Calculated properties

Compound; Space group; Theory; B_0 [GPa]
rhombohedral Fe4RuSi5; No. 166; DFT (PBEsol); 261
orthorhombic Tl5TiF9; No. 26; r2SCAN meta-GGA; 28